Simulation summary

VMn2Rh in No. 123 by r²SCAN -> Im ε_inter at ħω = 3 eV 23, Im ε_inter at ħω = 5 eV 11